Computed values

(0001)-oriented 4H-germanium surface, H-passivated thin film, t = 19.7 Å by DFT (PBE) (remark: doubtful: it includes the strain energy of another functional's geometry) => E_surf with the bulk solid and H2 molecules as reference states 0.282 J/m²
(11-20)-oriented InGaS3 surface (R3c, #161), 6.4 Å thick film by MACE-MPA-0+D3(BJ) (machine-learned potential) => surface energy γ 0.51 J/m²
BAs (P-6m2), sheet, 2 layers by rev-vdW-DF2 (remark: doubtful) => electron affinity χ 4.52 eV
Y2O3 (R-3c) by HSE06@PBE => calculated largest energy gap near the Fermi level 6.213 eV, calculated ε(lowest unoccupied) − ε(highest occupied) 6.213 eV; vs observed: Y2O3 (Ia-3): band gap = 5.6 eV (approximate)
(001)-oriented B1 sodium hydride surface, 12.0 Å thick film by r2SCAN meta-GGA => VBM depth below vacuum 4.41 eV
Zn6MoWN8 (Pm, #6) by rev-vdW-DF2 => heat of formation -0.39 eV/atom
aluminum nitride (AlN) (P-6m2, #187) by r²SCAN+rVV10 => elastic tensor component C44 38.73 GPa, Poisson's ratio (Hill) 0.290; vs observed: AlN (P63mc): Poisson's ratio = 0.24 (ceramic, substrate material)
hexagonal InGaO3 (P63/mmc), (10-10) surface, 8.6 Å film by DFT (PBEsol) => electron affinity χ 5.13 eV
PbBr2 (R-3m), sheet, 5 layers by DFT-LDA => electron affinity χ 4.74 eV
Cd4S3Se (Pmm2, #25), Al substitutional on Cd (next to 4 S), site fraction 1/16 by r²SCAN+rVV10 (remark: doubtful: it includes the strain energy of another functional's geometry) => ΔE_sub -0.09 eV
(100)-oriented Al2PAs surface (Pmn21, #31), 5.9 Å thick film by HSEsol => calculated minimum direct band gap 0.986 eV
dinickel germanide (Ni2Ge) (Pnma, #62), (010) face, 3.8 Å thick film by DFT (PBE) => surface energy γ 1.51 J/m²
SrTiGeO5 (P21/c, #14), vanadium substitutional on Ge, site fraction 1/4 by DFT (PBEsol) => ΔE_sub -1.62 eV
wulfenite (lead molybdate), W substitutional on Mo, site fraction 1/4 by DFT (PBE) => calculated largest energy gap near the Fermi level 2.761 eV, calculated ε(lowest unoccupied) − ε(highest occupied) 2.761 eV
(100)-oriented SrCu2Sb2 surface (P4/nmm, #129), 11.3 Å thick film by DFT-LDA => work function 4.16 eV
(11-20)-oriented Si2CGe surface (P3m1, #156), 8.6 Å thick film by r2SCAN meta-GGA => electron affinity χ 4.53 eV